First-principles data

formula; theory; calculated band gap [eV]; lab value
antifluorite dirubidium telluride; DFT-HSE06; 2.6; Rb2Te (phase not stated): band gap 3.3 eV